Formula & Symmetry & Case & Functional & Calculated E$_{gap}$ [eV] \\
\hline
TaNb4Ru5 & P2/m & at 7.5 GPa & DFT (LDA) & 0.00 \\